{"formula": "Ca2HoTaO6", "sg": "P21/c", "xc": "hybrid DFT (HSE06)", "remark": "4f levels left out", "computed bandgap energy [eV]": 5.7}